Calculated properties

Within RPBE, ordered In₀.₅Ga₀.₅Sb(112̄0) (P3m1, #156) (4.5 Å thick) is found to have an IP of 4.9 eV.